Simulation summary

C₂N₄O₄S₃ (space group #15) (under biaxial strain of -3% in the (001) plane) was studied in HSE06+D3, where its theoretical smallest direct gap equals 2.701 eV, its strain energy per atom equals 2.754 meV atom⁻¹ and its average in-plane normal stress (+ tensile, − compressive) equals -0.769 GPa. Within PBEsol, Ta₂Cu₃ (space group #139) is found to have a formation energy from the elements of 0.11 eV per atom. Within PBEsol, CoAg₃Au₂Sn₈ (space group #6) is found to have a cell volume per atom of 22.3 Å^3/atom. Within r²SCAN, V₅W₃Pd₄ (space group #44) is found to have a ρ of 11.74 g/cc, a nearest-neighbor distance averaged over all atoms of 2.608 Å, an a-axis lattice constant of 4.349 Å, a b-axis length of 4.349 Å and a c-axis lattice parameter of 18.43 Å. Within MACE-MPA-0 (machine-learned potential), Pu (space group Fddd) (+3.6% biaxial strain in the (010) plane) is found to have a lowest q = 0 optical phonon frequency ν_opt (minus sign if imaginary) of 127.0 1/cm. Within WC, ZnP2 (space group R3m) is found to have a theoretical band-gap energy of 0.00 eV. Measurements on ZnP2 (black modification (type 2)) find a band gap of 1.6 eV (single crystal, 2 K, from C exciton series, E parallel to c). Within HSE06+D3(BJ), C₆N₆Se₃ (space group #11) is found to have an electron effective mass m* of 1.26 m_0. Within PBEsol, ordered GaSc₀.₅Al₁.₅N₂P (space group #8) (under biaxial strain of +1% in the (001) plane) is found to have a strain energy per atom of 1.758 meV atom⁻¹ and an average in-plane normal stress (+ tensile, − compressive) of 2.025 GPa. Within MS-PBEl, Ru₃Al₄ (space group #166) is found to have a theoretical band-gap energy of 0.00 eV. MgHfZn (space group #129) was studied in PBEsol, where its near-Fermi-level density of states (DOS, window half-width ≈ 0.2 eV) equals 0.598 states/eV per atom. BaCuSO (space group #47) ([001] axis strained uniaxially by -1.5%) was studied in HSE03+SOC, where its near-Fermi-level density of states (DOS, window half-width ≈ 0.2 eV) equals 0.229 states/eV per atom, its avg. Fermi velocity vF equals 6.589 10⁵ m/s, its strain energy per atom equals 0.725 meV atom⁻¹ and its uniaxial stress (tension positive) equals -0.700 GPa. Within SevenNet-l3i5 (machine-learned potential), Ba₂IrO₄ (space group #139) is found to have a bulk elastic modulus of 109 GPa.